Calculated properties

SnSi2CGe2 (space group I-4m2, tetragonal); PET-OMAD-S (machine-learned potential) (remark: without LO-TO splitting); highest zone-center phonon: 532 cm⁻¹
MnFeGaBi (space group Pmn21, orthorhombic); MACE-MPA-0 (machine-learned potential) (remark: without LO-TO splitting); highest zone-center phonon: 224 cm⁻¹
InGa4P3As2 (space group Cm, monoclinic); PET-OMAD-S (machine-learned potential) (remark: without LO-TO splitting); highest zone-center phonon: 359 cm⁻¹
FePdNi2 (space group I4/mmm, tetragonal); EAM (force field) (remark: without LO-TO splitting); highest zone-center phonon: 270 cm⁻¹
CoPtPdNi (space group P4mm, tetragonal); EAM (force field) (remark: without LO-TO splitting); highest zone-center phonon: 253 cm⁻¹
Hg2Zn3SeTe4 (space group Imm2); DFT (LDA) (remark: without LO-TO splitting); highest zone-center phonon: 199 cm⁻¹
Ga2TeSe (space group Cm, monoclinic); PET-OMat-S+D3(BJ) (machine-learned potential) (remark: without LO-TO splitting); highest zone-center phonon: 288 cm⁻¹
BVS4 (space group I-4, tetragonal); PET-OMat-S (machine-learned potential) (remark: without LO-TO splitting); highest zone-center phonon: 565 cm⁻¹
TiPtSiGe (space group Pmc21, orthorhombic); PET-OMAD-S (machine-learned potential) (remark: doubtful: it relaxed to a cell whose proportions differ from the given one's by over 8%; without LO-TO splitting); highest zone-center phonon: 398 cm⁻¹
In2GaSe3 (space group Cm, monoclinic); PET-OMat-S+D3(BJ) (machine-learned potential) (remark: without LO-TO splitting); highest zone-center phonon: 279 cm⁻¹
Cd5SSe2Te2 (space group R3m); Stillinger-Weber (force field) (remark: without LO-TO splitting); highest zone-center phonon: 345 cm⁻¹
In3Ga2P2As3 (space group R3m, rhombohedral); PET-OMAD-S (machine-learned potential) (remark: without LO-TO splitting); highest zone-center phonon: 344 cm⁻¹